Simulation summary

According to EV93, a (10-10)-cut slab of TaW6 (~10 Å thick ({541} of the parent cubic lattice), outermost W replaced by Re) has a density of states N(E) averaged over approximately EF ± 0.2 eV of 0.614 states/eV per atom. According to DFT-r2SCAN, Te substituting for Br in H6AlO4Br [C2/c] (1 in 4) has a total magnetic moment per cell of 1 μB and a max. atomic spin moment ms of 0.398 μB. At the DFT-HSE06 level, the (010) face of R-niobium pentoxide (5.7 Å thick film) shows an ionization potential of 7.4 eV. As measured, Nb2O5 (phase not stated) has an ionisation energy of 7.79 eV. At the vdW-DF3-opt1 level, Al substituting for Ge in GeSb4Se4 [P-3m1] (25% Al) shows a calculated ε(lowest unoccupied) − ε(highest occupied) of 0.000 eV. At the PET-OMat-S (machine-learned potential) level, monoclinic Sn3GeSi2 [Cm, monoclinic] shows a lowest Γ-point phonon frequency excluding acoustic modes (imaginary reported as negative) of 51.80 1/cm. At the DFT-PBEsol level, the (100) face of tetragonal In10Sn4Bi [I4/m, tetragonal] (11.2 Å thick film) (remark: doubtful) shows a density of states N(E) averaged over approximately EF ± 0.2 eV of 0.330 states/eV per atom. According to DFT (LDA), a freestanding sheet of monoclinic ZrTiS4 [P2/m, monoclinic] (1 ML) has a calculated smallest direct gap of 0.405 eV. According to DFT-PBEsol, trigonal YSc2S3 [P-3m1, trigonal] has a lowest Γ-point phonon frequency excluding acoustic modes (imaginary reported as negative) of 135.4 1/cm. At the DFT (LDA) level, a freestanding sheet of Ca2PbBr6 shows an ionization potential of 7.3 eV. At the DFT-HSE06 level, monoclinic La6PSb5 [C2/m, monoclinic] (remark: doubtful: it includes the strain energy of another functional's geometry) shows an E_f of -1.5 eV/atom. At the PET-OMAD-S (machine-learned potential) level, a neutral Ru interstitial in tetragonal LaTa2Ru3 [P4/mmm, tetragonal] (24-atom cell, chemical potentials of the pure elements) shows a formation energy of 3.7 eV. According to DD-PBE0, the neutral Ba vacancy in rhombohedral BaMgS2O8 [R-3, rhombohedral] (48 atoms per supercell) (remark: doubtful: the k-mesh, or the interpolation on it, may be too coarse) has a calculated ε(lowest unoccupied) − ε(highest occupied) of 0.971 eV. At the DFT (LDA) level, a freestanding sheet of monoclinic WReS2Se2 [Cm, monoclinic] (1 ML) shows a cleavage energy Ecl of 0.2 J/m². At the PET-OMat-S (machine-learned potential) level, a W atom occupying a Mo lattice site in cubic NbMoCr4 [F-43m, cubic] (site fraction 1/4) shows a ΔE_sub of -0.1 eV. At the DFT-r2SCAN level, a neutral Rh-on-Mn antisite in hexagonal MnRhAs [P63mc, hexagonal] (36-atom cell, chemical potentials of the pure elements) shows a formation energy of 0.2 eV. At the r2SCAN+D3(BJ)-ATM+SOC level, monoclinic BiSb5Se6Te3 [Cm, monoclinic] (remark: doubtful: it includes the strain energy of another functional's geometry) shows an E_f of -0.2 eV/atom. At the DFT-r2SCAN level, the (101) face of tetragonal Ni2Cu [I41/amd, tetragonal] (10.3 Å thick film) shows a density of states N(E) averaged over approximately EF ± 0.2 eV of 0.858 states/eV per atom, a spin polarization P close to the Fermi level of -70.59 % and a max. atomic spin moment ms of 0.874 μB. At the DFT-r2SCAN level, a Pd atom occupying an Ir lattice site in triclinic Y5Ir2 [P-1, triclinic] (site fraction 1/8) shows a ΔE_sub of 0.5 eV. According to DFT-HSE06, monoclinic TaNbV10 [C2/m, monoclinic] has a density of states N(E) averaged over approximately EF ± 0.4 eV of 1.152 states/eV per atom and an enthalpy of mixing ΔH_mix from the Cmmm end members NbV5 and TaV5 of 4.032 meV per atom. At the DFT-r2SCAN level, monoclinic MnNiV2O7 [C2, monoclinic] (remark: not the ground state; doubtful) shows a CBM effective mass of 2.48 m_0. At the DFT-r2SCAN level, a neutral Cd vacancy (site 1 of 2) in YCd2BiO6 [R3] (40-atom cell) shows a total magnetic moment per cell of 2 μB and a max. atomic spin moment ms of 0.231 μB. According to DFT-HSE06, a Pb atom occupying a Ni lattice site in epsilon-FeSi-type nickel monosilicide (doped with 25% lead) has a density of states N(E) averaged over approximately EF ± 0.4 eV of 0.391 states/eV per atom. According to DFT-PBEsol, In substituting for Ga (site 3 of 4) in Ga6PSb5 [Pmm2] (1 in 24) has a ΔE_sub of 0.3 eV. At the DFT-PBEsol level, monoclinic Li2CaBr4 [C2/m, monoclinic] shows an incompressibility of 8 GPa. According to HSEsol, the neutral Hf vacancy in orthorhombic CuInHfO4 [Pmc21, orthorhombic] (28 atoms per supercell) has a density of states N(E) averaged over approximately EF ± 0.4 eV of 0.041 states/eV per atom. According to r2SCAN+D3(BJ), rhombohedral InSbSeTe2 [R-3m, rhombohedral] has a calculated smallest direct gap of 0.449 eV. According to DFT-r2SCAN, a (100)-cut slab of Ba2MgF6 (roughly 8 angstroms thick, using the ordered phase's crystallographic axes) has an EA of 0.8 eV. According to DFT (LDA), the (101) face of tetragonal CuAl2Se4 [I-42m, tetragonal] (14.3 Å thick film) has a density of states N(E) averaged over approximately EF ± 0.2 eV of 0.702 states/eV per atom. According to HSE06+D3(BJ), As substituting for Sb (3-fold site) in stibnite Sb2S3 [Pnma] (1 in 16) has a ΔE_sub of 0.5 eV. At the DFT-PBEsol level, a Ni atom occupying a Co lattice site in tetragonal Ru6CoAg [P4/mmm, tetragonal] (site fraction 1/4) shows a density of states N(E) averaged over approximately EF ± 0.4 eV of 1.338 states/eV per atom. At the LDA+U level, a Cd atom occupying a Cr lattice site in rhombohedral CrAuF6 [R-3, rhombohedral] (site fraction 1/4) shows a total magnetic moment per cell of 6 μB and a max. atomic spin moment ms of 2.237 μB. At the rVV10 level, SnZrO3 [R-3] (remark: without LO-TO splitting) shows a highest-frequency Γ mode without LO–TO splitting of 632 1/cm.